First-principles data

According to r2SCAN with semicore states, an In atom (bonded to 6 O at 2.08 to 2.47 Å) in InGaZnO4 in a low-density amorphous state at 5.53 g/cm³ (defect-free, quenched sample 1) (remark: such values missed their lab check, which had only other elements; a learned potential made the glass) has a nuclear quadrupole interaction constant C_Q(¹¹⁵In) of 205 MHz.
According to r2SCAN on r2SCAN+rVV10 geometries, a Si atom (in C4H12N2Si; bonded to H and 2 N, and to O of the surface) of the adsorbed product of the step O-SiH(NMe2)2* + H → O-SiH(NMe2)(NMeCH2)* + H2 (earlier: SiH(NMe2)3 binds at O-H and loses NMe2 as HNMe2) on (101)-oriented α-cristobalite SiO2 with a single-silanol surface concentration of 4.9 × 10¹⁴ cm⁻² (coverage 0.61 per nm²) (remark: the product may have lower forms) has a ground-state partial charge on Si from Bader analysis of 3.01 e, a Si Bader charge (core-hole state, incl. hole charge) of 2.85 e and a change in adsorbate Bader electron population from the ground state to the core-hole state (overestimates electron transfer) of 0.22.